Computed values

diamond cubic Si (space group Fd-3m), interstitial Fe next to interstitial H, charge +1, spin 1, about Cs symmetry, nucleus: Si with 4 Si at 2.34 to 2.36 Å and 1 H at 2.41 Å, 4.63 Å from the atom with the most spin | HSE06 (remark: the isotropic part lacks core polarization) | Si-29 contact hyperfine constant 15.5 MHz | ²⁹Si dipolar hyperfine coupling T (A∥ = a_iso + 2T) 0.58 MHz
4H-SiC, (O_i–B_C) defect complex, 4H polytype, charge 0, spin 1/2, on the hexagonal site of C, about Cs symmetry, nucleus: Si with 1 O at 1.63 Å and 3 C at 1.85 Å, 2.68 Å from the atom with the most spin | PBEsol on HSE06 geometries (remark: this charge is never the stable one; the isotropic part lacks core polarization) | Si-29 contact hyperfine constant -59.2 MHz | ²⁹Si dipolar hyperfine coupling T (A∥ = a_iso + 2T) -4.69 MHz